crystal  space group  case  functional  remark  result  expt.
Ni31Si12  P321  -  optB88-vdW//rev-vdW-DF2  -  formation energy per atom -0.42 eV per atom  formation enthalpy -0.4459 eV/atom
an O vacancy with added 2 F near the interface of amorphous HfO2 on amorphous InGaZnO4  -  0.8 Å into the amorphous InGaZnO4 from interface 1  r2SCAN  one site in one model; a nearby site is lower; a lower state of another sort isn't counted; includes a wider rearrangement of the stack; a lower structure may be missing; not checked against measurements  energy released on binding 2 free F atoms, for E_F = E_VBM of amorphous InGaZnO₄ 5.55 eV; E_b relative to 2 free F atoms (positive if bound), E_F at midgap of a-InGaZnO₄ 7.06 eV; E_b relative to 2 free F atoms (positive if bound), E_F at the CBM of a-InGaZnO₄ 8.57 eV  -
La atom inserted into amorphous Si₂N₂O  -  mean of per-cell minimum-energy sites  DD-PBE0 on r2SCAN geometries  not checked against measurements; a learned potential made the glass; the guest binds to a flaw of the glass in some cells  transition level ε(3+/+) measured from the VBM 1.97 eV  -
an O vacancy with 2 N in place of 2 O beside it near the interface of amorphous Al2O3 on bixbyite In2O3(001)  -  0.0 Å into the bixbyite In2O3 from interface 1  HSE06  one site in one model; one charge is only metastable; the defect moves or rebonds away from this site; includes a wider rearrangement of the stack; this method missed its lab check  position of the +3/0 defect level above the bixbyite In₂O₃ valence band maximum 2.99 eV; position of the +2/+1 defect level above the bixbyite In₂O₃ valence band maximum 4.17 eV  -
the gas-phase dissociation GaCl2(OSiH3) → GaCl2 + SiH3O  -  -  PBE0-D3(BJ)//ωB97X-D3(BJ)  not checked against measurements  bond strength (BDE, 0 K) 4.19 eV  -
rhombohedral Sb₂Te₃  R3̄m  copper interstitial  HSE06 + a hydrogenic model with r2SCAN's band mass  an unsure finite-size correction; a lower state may be missing; spin-orbit coupling matters here, and is left out; less sure for a partly filled d or f shell; this method missed its lab check  transition level ε(+/0) measured from the VBM 0.43 eV; transition level ε(+/0) measured down from the CBM 0.00 eV  -
gaseous MoO2(N(CH3)2)Cl  -  -  ωB97X-D3(BJ)  -  electric dipole moment 4.98 D  -
a-InGaZnO (In:Ga:Zn = 3:1:2)  -  O atom (bonded to 1 In, 1 Ga and 2 Zn; 3.94 Å from the defect) at an O vacancy holding one H (charge -1; as H on metal; the missing O was bonded to 2 In, 1 Ga and 1 Zn; nearest metals Ga at 1.9 Å, Zn at 1.9 Å, In at 2.1 Å, In at 2.3 Å and In at 3.7 Å)  LAK on r2SCAN geometries  such values missed their lab check; a learned potential made the glass; metals trap two of the electrons, and in HSE06 such forms are almost never as stable as charge +1  ¹⁷O QCC (C_Q) -2.84 MHz  -
dissociation of adsorbed CO₂ into adsorbed CO and O on O-precovered Rh(211) (15.0 O atoms per nm²)  -  surface cell area 1.07 nm²  harmonic transition-state theory on rev-vdW-DF2  this method missed its lab check on clean surfaces' barriers; an adsorbed state may be short-lived; the barrier may be too high, as the path starts above the reactants' lowest state; the layer rearranges into a higher form than its reference, and a lower one may exist; the search may have missed a lower arrangement of the layer  300 °C reverse rate constant per site at unit coverages, log10(k/s⁻¹) 7.9  -
Ca₃Pb  Pm3̄m  r2SCAN-optimized geometry  LAK  its Fermi surface is small, so slight doping could change this greatly; it has a gap, or nearly one, in some functional, so may be no metal; the lattice has imaginary phonons at 295 K in one or more functionals  average Fermi velocity 2.77 ×10⁵ m/s  -
clean (111) surface of aluminum  -  Cl atom (bonded to Al of the surface) of the adsorbed product of the step MoOCl4 → MoOCl3* + Cl*, adsorbed at a surface density of 0.91 × 10¹⁴ per cm²  PBEsol ΔSCF on r2SCAN+rVV10 geometries  not checked against measurements; the product may have lower forms  Cl 2p3/2 binding energy shift relative to Cl bonded to Mo in gas-phase MoOCl₄ (work function of the adsorbate-free surface added) -3.67 eV  -
aqueous half-reaction [RuF2(OH)2(H2O)2] + e⁻ ⇌ [RuF2(OH)2(H2O)2]⁻  -  -  ωB97M-V/SMD//B3LYP-D4 with 12 explicit outer waters  the method's mean absolute error on like measurements is 0.19 V  standard reduction potential vs. SHE 0.69 V  -